First-principles data

isolated TiO2(100) slab of 8 cation layers cleaved from bulk anatase (I41/amd), 2×1 in-plane cell, uptake of 4 HF per face per 72 Å²
functional: LDA on r2SCAN+rVV10 geometries
remark: not checked against measurements; these methods wrongly put other TiO2 phases below rutile
total energy minus the energies of bulk rutile (P42/mnm) and isolated HF at 0 K: -176.3 meV per cation
energy of the bulk counterpart above bulk rutile (P42/mnm): -35.8 meV per cation